Calculated properties

Crystal, Case, Theory, Remark, Result
C adatom on a freestanding 2H-MoTe2 monolayer, -, r2SCAN+rVV10 with spin–orbit coupling, the same atoms are lower as another defect; such values missed their lab check, (0/2-) defect level above the top of the valence band 1.58 eV; (0/2-) defect level below the bottom of the conduction band -0.55 eV; vacuum-aligned ε(0/-2) -3.36 eV
w-AlN:Er with Er at 4.17% of cation sites, "stress-free, one quasi-random Al46Er2N48 cell", r2SCAN+rVV10, -, mean Bader net atomic charge on aluminum 2.50 e; mean Bader net atomic charge on erbium 1.90 e; mean Bader net atomic charge on nitrogen -2.47 e